Compound, Space group, System, Method, Density of states within about 0.4 eV of the Fermi level [states/eV per atom]
Hf4Ag3AuCu16, P-43m, pressurized to 3 GPa, DFT (PBEsol), 0.433